First-principles data

A free-standing 2D crystal of arsenic(III) telluride (+0.75% uniaxial strain along the shortest lattice vector) was studied in HSE, where its EA equals 4.03 eV. A free-standing 2D crystal of SnGeS₄ was studied in HSE06+D3(BJ), where its EA equals 5.24 eV. A free-standing 2D crystal of In₄TeS₃ (+3% in-plane biaxial strain) was studied in PW91 (remark: doubtful), where its EA equals 4.05 eV. A sheet of WSeTe was studied in HSEsol (remark: doubtful), where its EA equals 3.19 eV.